{"formula": "hydroxylated wurtzite ZnO(101̄0) with 3.0 terminal OH, 3.0 bridging OH and 3.0 H₂O per nm²", "case": "O atom (in C5HF6O2; bonded to C, and to Zn of the surface) of reacted hexafluoroacetylacetone (enol) (split into C5HF6O2 (on Zn) and H (on O)), at a coverage of 0.75/nm²", "xc": "PBEsol ΔSCF on r2SCAN+rVV10 geometries", "remark": "its lab check passed, but had no case like this; other products may be lower", "core-level O 1s binding energy (from the vacuum level of the adsorbate-free surface, calibrated to one measured line) [eV]": 536.56, "core-level O 1s binding-energy shift (relative to the substrate's own line) [eV]": 1.52}
{"formula": "anatase (TiO₂)", "case": "nitrogen–aluminum defect pair (NO–AlTi), charge +1, C1 but nearly Cs symmetry, local vibrational mode: the only one, mainly a stretch of O-N", "xc": "r2SCAN meta-GGA", "remark": "its lab check passed, but had no case like this", "harmonic wavenumber [cm-1]": 1152, "harmonic wavenumber (¹⁵N in place of ¹⁴N at the defect's N) [cm-1]": 1132, "harmonic wavenumber (¹⁸O in place of ¹⁶O at an O 1.34 Å from the defect's N) [cm-1]": 1121}
{"formula": "gaseous SiMe2(CF3)", "case": "name: dimethyl(trifluoromethyl)silicon", "xc": "G0W0@ωB97X-D3(BJ)//ωB97X-D3(BJ)", "remark": "not checked against measurements", "binding energy of occupied level 13 (counted from the highest, with levels of like energy grouped) [eV]": 15.5, "binding energy of occupied level 14 (counted from the highest, with levels of like energy grouped) [eV]": 16.0, "binding energy of occupied level 15 (counted from the highest, with levels of like energy grouped) [eV]": 16.4, "binding energy of occupied level 16 (counted from the highest, with levels of like energy grouped) [eV]": 19.4, "binding energy of occupied level 17 (counted from the highest, with levels of like energy grouped) [eV]": 19.6, "binding energy of occupied level 18 (counted from the highest, with levels of like energy grouped) [eV]": 22.8}
{"formula": "monoclinic HfO2", "sg": "P21/c", "case": "Sc on Hf's site next to Ta on Hf's site, charge +1, spin 1/2, about C1 symmetry, nucleus: O with 2 Hf at 2.03 to 2.11 Å and 1 Sc at 2.05 Å, 2.77 Å from the atom with the most spin", "xc": "r2SCAN on HSE06 geometries", "quadrupole coupling eQVzz/h of ¹⁷O [MHz]": 0.94, "net spin on the atom (in its Voronoi cell) [electrons]": 0.058}
{"formula": "the reaction Al(C2H5)2(acac)* → Al(C2H5)2* + acac* on Al-terminated Ni2Al3(10-11)", "case": "acac: acetylacetonate", "xc": "RPBE//rev-vdW-DF2", "remark": "no saddle was found on the path", "energy of the proposed path's top above the adsorbed reactant [eV]": 0.89, "energy of the proposed path's top relative to the gas-phase reactant [eV]": 0.09}
{"formula": "SiHCl3 adsorbed on Si-terminated TaSi2(10-12) precovered with 11.8 Si per nm²", "case": "1.53 nm² cell", "xc": "r2SCAN+rVV10//rev-vdW-DF2", "remark": "the same calculation in rev-vdW-DF2 missed its lab check on clean surfaces", "adsorption energy (negative if bound) [eV]": -0.49}
{"formula": "InGaZnO4", "sg": "P2/m", "case": "N on O's site next to a vacancy of In, Ga and Zn ordered in rows, charge -1, spin 1/2, on the In site with 6 O at a mean 2.19 Å and the O site with 1 Ga and 3 In at a mean 2.15 Å, about C1 symmetry, nucleus: N with 1 O at 1.35 Å, 1 Ga at 2.00 Å and 1 In at 2.23 Å, part of the defect and with the most spin", "xc": "r2SCAN on HSE06 geometries", "remark": "this charge is never the stable one; in a test radical the isotropic part was over 25% off the all-electron value", "isotropic ¹⁴N hyperfine coupling a [MHz]": 56.6, "axial ¹⁴N hyperfine coupling b (A∥ = a + 2b) [MHz]": 36.3}
{"formula": "Pt(MeCp)Me3 adsorbed on Ge(100)-(2×1), with one OH and one H on each dimer, and every OH on the same side of the row", "case": "adsorbed without dissociation, 0.78/nm²", "xc": "ωB97M-V//r2SCAN+rVV10", "remark": "not checked against measurements", "adsorption energy (negative if bound) [eV]": -0.72}
{"formula": "C-type Y₂O₃", "case": "antimony on the yttrium site (SbY), Y site in a shell of 6 O, mean radius 2.28 Å, charge states -2 and -3 with net moments of 0 μB and 1 μB respectively", "xc": "r2SCAN meta-GGA", "remark": "it has rearranged away from the named sites; one charge is never the lowest (negative U); one vibration describes it poorly; one charge would lose its carrier to a band; from an extrapolated curve; such values missed their lab check", "Huang Rhys factor (charge -3, from the geometry of charge -2)": 92}
{"formula": "O vacancy close to the SiO₂/Al₀.₂₅Ga₀.₇₅N interface for the two polar orientations of Al₀.₂₅Ga₀.₇₅N", "case": "interface 2, Al₀.₂₅Ga₀.₇₅N (0001̄) (N face)/amorphous SiO₂, d = 4.1 Å into the SiO₂, site bonded to 2 Si atoms", "xc": "TASK", "remark": "one site in one model; shallow levels aren't counted", "stable charge with the Fermi level at the VBM of Al0.25Ga0.75N [e]": 2, "stable charge with the Fermi level at the CBM of Al0.25Ga0.75N [e]": 0.00}
{"formula": "rhombohedral lanthanum aluminate", "case": "bismuth-for-aluminum substitution, net spin moment: 1 μB for charge +1, 0 μB for charge 0", "xc": "HSE06 + one-dimensional multiphonon theory", "remark": "one charge is never the lowest (negative U); other routes probably dominate; such values missed their lab check badly, and real capture can be far faster", "direct multiphonon capture cross-section at 300 K (electron capture at charge +1) [cm²]": 8.9e-24, "direct multiphonon capture cross-section at 150 K (electron capture at charge +1) [cm²]": 3.2e-24, "direct multiphonon capture cross-section at 450 K (electron capture at charge +1) [cm²]": 3.7e-23, "direct multiphonon capture coefficient at 300 K (electron capture at charge +1) [cm³/s]": 1.4e-16, "activation energy of the capture cross-section near 300 K (electron capture at charge +1) [eV]": 0.07}
{"formula": "dissociation of adsorbed Co(CH₂CHCH₂)(CO)₃ into adsorbed Co(CH₂CHCH₂)(CO)₂ and CO on the Co/Si-terminated CoSi(100) surface bearing 6.4 Cl atoms per nm²", "case": "slab cell with a surface area of 1.56 nm²", "xc": "optB88-vdW//rev-vdW-DF2", "remark": "the same calculation in rev-vdW-DF2 missed its lab check on clean surfaces' barriers; the barrier may be too high, as the path starts above the reactants' lowest state; the saddle has no imaginary mode on a rigid slab; the surface itself rearranges; the layer rearranges into a higher form than its reference, and a lower one may exist; the clean surface's value is doubtful", "energy of the transition state less that on the clean surface, both relative to the gas [eV]": 1.98}
{"formula": "SiO2 on Si(001) (model 3)", "case": "Si dangling bond (backed by three Si, a centre of the Pb family) near the interface, 0.9 Å into the Si from interface 1, total charge 0, reaction: Si• + H2 → Si-H + H", "xc": "r2SCAN+rVV10", "remark": "one path at one site in one model; the same calculation in HSE06 missed its lab check", "reaction energy from separated reactants to separated products [eV]": 1.20}
{"formula": "transfer of one H atom from adsorbed cyclo[CH₂CH₂CH₂CHCH] to the surface, giving cyclo[CH₂CH₂CHCHCH]*, on the aluminum-terminated (100) facet of NiAl", "xc": "rev-vdW-DF2", "remark": "this method missed its lab check", "activation barrier from the adsorbed reactant [eV]": 0.87, "energy of the transition state relative to the gas-phase reactant [eV]": -0.94}
{"formula": "AlH(CH₃)₂* → AlH(CH₃)* + CH₃* over CoAl(110) terminated by Al and Co, CH₃ precoverage 6.6 nm⁻²", "case": "slab cell with a surface area of 0.91 nm²", "xc": "RPBE//rev-vdW-DF2", "remark": "this method puts whole depositions too far uphill; the layer rearranges into a higher form than its reference, and a lower one may exist", "reaction energy (each species adsorbed separately) [eV]": 0.21}
{"formula": "splitting of surface-bound Ti(CH₃CH(CH₃)OH)(NH₂) into Ti(NH₂) and CH₃CH(CH₃)OH adsorbates on the nitrogen/titanium-terminated (100) face of TiN", "xc": "RPBE//rev-vdW-DF2", "remark": "this method puts whole depositions too far uphill", "reaction energy (each species adsorbed separately) [eV]": 0.37}
{"formula": "heavily Pb-doped Si₃Ge (P-4m2) with 6.25% substitution on the Ge sublattice (7.5×10²⁰ cm⁻³)", "case": "neutral dopants arranged periodically in an ordered alloy, fixed undoped r2SCAN cell, without spin-orbit interaction", "xc": "r2SCAN meta-GGA", "remark": "not checked against measurements", "number of free carriers per dopant in the host's bands": 0.00}
{"formula": "zinc blende GaP", "sg": "#216", "case": "vacancy–oxygen defect pair (VGa–OP), charge -1, spin 1/2, about C1 symmetry, nucleus: P with 4 Ga at 2.36 to 2.41 Å, 7.44 Å from the atom with the most spin", "xc": "r2SCAN on HSE06 geometries", "remark": "the isotropic part lacks core polarization", "isotropic ³¹P hyperfine coupling a [MHz]": 38.7, "axial ³¹P hyperfine coupling b (A∥ = a + 2b) [MHz]": 13.6}
{"formula": "anatase polymorph of TiO₂ with 1 Y and 1 Sb incorporated substitutionally at Ti sites for every 16 formula units", "case": "lowest-energy configuration found, zero stress, space group C2, axes of the ideal anatase cell with a ≤ b", "xc": "DFT (PBEsol)", "remark": "the same calculation in PBEsol on the r2SCAN+rVV10 structure missed its lab check", "optical permittivity along a": 6.30, "optical permittivity along b": 6.30, "optical permittivity along c": 5.80}
{"formula": "In-Ga-Zn oxide (amorphous, 2:1:3 metal atomic ratio)", "case": "Zn atom (bonded to 4 O at 1.89 to 2.16 Å), quenched structure 6, no defects", "xc": "r2SCAN with semicore states", "remark": "such values missed their lab check; a learned potential made the glass", "quadrupole coupling C_Q of ⁶⁷Zn [MHz]": 28.3}
{"formula": "ordered In₀.₁₂₅Al₀.₈₇₅N", "sg": "#8", "case": "palladium interstitial defect (Pdᵢ), ordered alloy, elemental reference states for all atomic chemical potentials", "xc": "rev-vdW-DF2 with HSE06 band edges", "remark": "a lower state may be missing; not checked against measurements", "formation energy with Fermi level in mid gap [eV]": 5.49, "most stable charge with Fermi level in mid gap [e]": 0.00}
{"formula": "α-Al₂O₃", "case": "hydrogen–carbon defect pair (Hᵢ–C_O), total spin moment of 0 μB in the +3 charge state and 1 μB in the +2 charge state, with a metastable structure in the +2 charge state", "xc": "HSE06 hybrid DFT", "remark": "it has rearranged away from the named sites; one charge is never the lowest (negative U); the carrier changes its orbital on the way; one vibration describes it poorly; from an extrapolated curve; such barriers missed their lab check, and real ones can be far lower", "classical capture barrier from the configuration-coordinate curves (electron capture at charge +3) [eV]": 0.10}
{"formula": "aqueous conversion of [Te(PO4)(OH)5]²⁻ (octahedral, singlet, ligand bound by 1 phosphoryl O) to [TeO(HPO4)(OH)4]²⁻ (octahedral, singlet, ligand bound by 1 phosphoryl O, protonated at phosphoryl O)", "case": "balanced by liquid water; ligand, in any protonation state: phosphate", "xc": "r2SCAN-D4/SMD//B3LYP-D4 with no outer waters", "remark": "not checked against measurements", "standard Gibbs energy change at 25 °C [kJ/mol]": -6.3}
{"formula": "aqueous conversion of [Ce(H2PO4)2(H2O)7]²⁺ (tricapped trigonal prismatic, singlet, ligand bound by 2 phosphoryl O, protonated at phosphoryl O ×4) to [Ce(H2PO4)2(H2O)6]²⁺ (square antiprismatic, singlet, ligand bound by 2 phosphoryl O, protonated at phosphoryl O ×4)", "case": "balanced by liquid water; ligand, in any protonation state: phosphate", "xc": "ωB97M-V/SMD//B3LYP-D4 with 12 explicit outer waters and a learned potential's vibrations", "remark": "not checked against measurements; unsure by about 10 kJ/mol", "standard Gibbs energy change at 25 °C [kJ/mol]": 39.0}